DFT results

- RbSbS₃ (P2₁): r²SCAN's harmonic phonons zero-point shift of the gap at a fixed lattice, with r2SCAN's phonons -142 meV, shift of the gap at 300 K at a fixed lattice, with r2SCAN's phonons -341 meV